| compound | system | theory | remark | electronic energy of the doublet relative to the quartet [eV] |
|---|---|---|---|---|
| gaseous CoCp(vtms)⁺ | quartet, cation of: (cyclopentadienyl)(vinyltrimethylsilane)cobalt | ωB97M-V//ωB97X-D3(BJ) | a ground state's spin is unsure | 0.01 |